Computed values

Formula & Space group & Theory & Result \\
\hline
ordered CdTe$_{0.75}$Se$_{0.25}$ & Cm, no. 8 & HSE06 & mean distance from Te to its 4 nearest neighbours 2.829 Å \\
As$_{4}$Se$_{3}$TeTi$_{2}$Zr$_{2}$ & C2, no. 5 & r2SCAN & mean distance from Te to its 4 nearest neighbours 2.833 Å; mean distance from Se to its 4 nearest neighbours 2.760 Å \\